First-principles data

## C dangling bond (three Si back bonds) near the interface of SiO₂ with the polar faces of 4H-SiC, 0.8 Å into the 4H-SiC from interface 2, the C face, (000-1), of 4H-SiC against SiO2, total charge 0, reaction: C• + NH3 → C-NH2 + H
RPBE results
remark: one path at one site in one model; not checked against measurements
ΔE‡ (forward): 1.72 eV
activation energy for the reverse reaction, Ea,r: 0.67 eV
reaction energy: 1.05 eV